r2SCAN+U gives Fe3GaO6 (C2/m) a cell volume per atom of 11 Å^3/atom.

DFT (r2SCAN) gives BaGe2HgO6 (P21) a cell volume per atom of 17 Å^3/atom.

r2SCAN+rVV10 gives GeLa2Te4 (Pnma) a cell volume per atom of 34 Å^3/atom.

r2SCAN+rVV10 gives In5S4Sc (P2/m) (no spin) a cell volume per atom of 25 Å^3/atom.

DFT (r2SCAN) predicts that ordered NaCd0.5Zn0.5Br2 (I-42m) has a cell volume per atom of 35 Å^3/atom.

DFT (r2SCAN) gives Ba2OsC2 (P-3m1) a cell volume per atom of 24 Å^3/atom.

DFT (r2SCAN) predicts that CuIr2O5 (Cmmm) has a cell volume per atom of 12 Å^3/atom.

DFT (r2SCAN) predicts that Zn3PtO5 (Pmma) has a cell volume per atom of 11 Å^3/atom.